[r2SCAN] cubic CaO [Fm-3m], under [110] uniaxial tensile stress (remark: past the first instability in r2SCAN): stored elastic energy at 32.5% elongation = 483.7 meV atom⁻¹, stored elastic energy at 35% elongation = 533.9 meV atom⁻¹, stored elastic energy at 37.5% elongation = 583.3 meV atom⁻¹
[r2SCAN] amorphous In-Ga oxide (In:Ga = 3:1), O atom (bonded to 3 In and 1 Ga at 2.02 to 2.22 Å), defect-free, quenched sample 7 (remark: such values missed their lab check; a learned potential made the glass): ¹⁷O NMR quadrupolar coupling parameter C_Q = 3.26 MHz, quadrupolar asymmetry parameter ηQ = 0.57